Simulation summary

r²SCAN run on disodium sulfide (Na2S) [P-62m, #189] finished: density = 2.06 g/cm³, energy above competing phases = 42 meV/atom, cohesive energy = 2.93 eV/atom; vs experiment: Na2S (Fm-3m): cohesive energy = 2.94 eV per atom (heats of formation); Na2S (fluorite, Fm-3m): density = 1.86 g/cm³ (pycnometric)
r²SCAN run on NaBa2Cd2Bi4 [C2/m, #12], no spin finished: density = 7.21 g/cm³, cohesive energy = 2.48 eV/atom, states at Fermi level = 0.389 per eV per atom
r²SCAN run on Ti2Ni-type Hf2Co finished: density = 12.91 g/cm³, energy above competing phases = 85 meV/atom, cohesive energy = 6.01 eV/atom, states at Fermi level = 0.80 per eV per atom
r²SCAN run on lanthanum monobismuthide (LaBi) [P4/mmm, #123], no spin finished: density = 8.92 g/cm³, cohesive energy = 4.14 eV/atom, states at Fermi level = 0.298 per eV per atom
PBE run on B2S2O9 [C2, #5] finished: density = 2.36 g/cm³, cohesive energy = 5.18 eV/atom
r²SCAN run on germanium disulphide (GeS2) [Fdd2, #43] finished: density = 2.82 g/cm³, cohesive energy = 3.66 eV/atom; vs experiment: density = 3.01 g/cm³ (orthorhombic); GeS2 (phase not stated): cohesive energy = 3.63 eV per atom (heats of formation)
r2SCAN+U run on Co4B6O13 [I-43m, #217] finished: density = 4.02 g/cm³, energy above competing phases = -38 meV/atom
r2SCAN+rVV10 run on Pb2PtBr6 [P21/c, #14] finished: density = 6.55 g/cm³, energy above competing phases = 50 meV/atom, cohesive energy = 3.11 eV/atom
r²SCAN run on CoBeB [P-62m, #189] finished: density = 5.81 g/cm³, states at Fermi level = 0.22 per eV per atom
r²SCAN run on LiMnSe2 [I-42d, #122] finished: density = 3.83 g/cm³, cohesive energy = 3.37 eV/atom, states at Fermi level = 0.366 per eV per atom
PBE run on BaMg2Al2N4 [P4/m, #83] finished: density = 4.16 g/cm³, cohesive energy = 4.64 eV/atom
r²SCAN run on CsFeSiO4 [F-43m, #216] finished: density = 3.59 g/cm³, cohesive energy = 5.41 eV/atom
r²SCAN run on Ti5Al2C3 [R-3m, #166] finished: density = 4.16 g/cm³, energy above competing phases = 0 meV/atom, cohesive energy = 6.19 eV/atom, states at Fermi level = 0.31 per eV per atom
r2SCAN+rVV10 run on Tl3Ac2Br15 [R32, #155] finished: density = 2.97 g/cm³, energy above competing phases = 115 meV/atom, cohesive energy = 3.04 eV/atom
r²SCAN run on Re2Ru5B13 [P3m1, #156] finished: density = 9.35 g/cm³, energy above competing phases = 8 meV/atom, cohesive energy = 6.72 eV/atom, states at Fermi level = 0.24 per eV per atom
r2SCAN+D4 run on TaOI2 [C2/m, #12] finished: density = 6.83 g/cm³, energy above competing phases = -16 meV/atom
r²SCAN run on NiAlSi [F-43m, #216], no spin finished: density = 4.59 g/cm³, cohesive energy = 4.83 eV/atom, states at Fermi level = 0.331 per eV per atom
r²SCAN run on Ba2Mn3CoAs4 [C2/m] finished: density = 5.83 g/cm³, cohesive energy = 3.86 eV/atom, states at Fermi level = 0.12 per eV per atom
r2SCAN+rVV10 run on La3ThPSe5 [P21/m, #11] finished: density = 6.55 g/cm³, energy above competing phases = 26 meV/atom, cohesive energy = 5.80 eV/atom
r²SCAN run on NaFe4Al8 [I4/mmm, #139] finished: density = 4.03 g/cm³, energy above competing phases = 43 meV/atom, cohesive energy = 3.92 eV/atom, states at Fermi level = 0.44 per eV per atom
r²SCAN run on Ca2EuSbO6 [R3, #146] finished: density = 5.40 g/cm³, energy above competing phases = 25 meV/atom, cohesive energy = 5.32 eV/atom
r²SCAN run on antiperovskite Fe3CuN finished: density = 7.51 g/cm³, energy above competing phases = 67 meV/atom, cohesive energy = 4.54 eV/atom, states at Fermi level = 0.63 per eV per atom
r2SCAN+rVV10 run on CsKAu2 [Fm-3m] finished: density = 7.05 g/cm³, cohesive energy = 2.57 eV/atom
PBE run on LiLaTe2 [Pnma, #62] finished: density = 5.34 g/cm³, energy above competing phases = 21 meV/atom, cohesive energy = 4.05 eV/atom
optB86b-vdW run on Hg3Te2Br2 [R32, #155] finished: density = 7.33 g/cm³, energy above competing phases = 34 meV/atom; vs experiment: Hg3Te2Br2 (phase not stated): density = 7.28 g/cm³ (powder)
r2SCAN+D4 run on C5H10PN [Cm] finished: density = 1.12 g/cm³, energy above competing phases = 164 meV/atom
r2SCAN+D4 run on Hg3ZnCl4 [C2/m] finished: density = 6.50 g/cm³, energy above competing phases = 25 meV/atom
r2SCAN+rVV10 run on Rb2AuGaCl6 [Fm-3m] finished: density = 4.22 g/cm³, energy above competing phases = 124 meV/atom, cohesive energy = 3.14 eV/atom
r²SCAN run on Pr4Cu2O7 [C2/m, #12] finished: density = 6.76 g/cm³, energy above competing phases = 31 meV/atom
r²SCAN run on Ti4Si2O11 [P-1, #2] finished: density = 3.87 g/cm³, energy above competing phases = 33 meV/atom, cohesive energy = 6.63 eV/atom, states at Fermi level = 0.08 per eV per atom
PBE run on Cs2BaEuI6 [P31c, #159] finished: density = 3.69 g/cm³, energy above competing phases = 14 meV/atom, cohesive energy = 2.98 eV/atom
r²SCAN run on Sc2NiPt [Fm-3m, #225] finished: density = 8.53 g/cm³, energy above competing phases = 0 meV/atom, cohesive energy = 5.50 eV/atom, states at Fermi level = 0.61 per eV per atom